Q: What does HISS give for an O vacancy holding one H in amorphous In-Hf oxide (In:Hf = 5:1) (remark: a learned potential made the glass; not checked against measurements; leaves out levels buried in the valence band; some of its traps are shallow in r2SCAN, and may ionise in a larger cell)?
A: The site-to-site spread (SD) of the occupied defect Kohn-Sham eigenvalue, charge state -1 is 0.48 eV.

Q: What does HSE06 (relaxed in HSE06) give for V_O in a-SnO2 (remark: a learned potential made the glass; probably too shallow; leaves out levels buried in the valence band; some of its traps are shallow in r2SCAN, and may ionise in a larger cell)?
A: The site-to-site spread (SD) of the occupied defect Kohn-Sham eigenvalue, charge state 0 is 0.32 eV.

Task: estimate the DD-PBE0 result for a single H trapped at an O vacancy in amorphous In–Si–O with an In:Si cation ratio of 5:1 (remark: a learned potential made the glass; not checked against measurements; leaves out levels buried in the valence band; some of its traps are shallow in r2SCAN, and may ionise in a larger cell).
Answer: site-to-site spread (SD) of the occupied defect Kohn-Sham eigenvalue, charge state -1 0.33 eV

Q: What does HSE06 (relaxed in HSE06) give for oxygen vacancy in amorphous mixed Sn–Zn oxide, metal ratio Sn:Zn = 1:1 (remark: a learned potential made the glass; probably too shallow; leaves out levels buried in the valence band; some of its traps are shallow in r2SCAN, and may ionise in a larger cell)?
A: The site-to-site spread (SD) of the occupied defect Kohn-Sham eigenvalue, charge state 0 is 0.40 eV.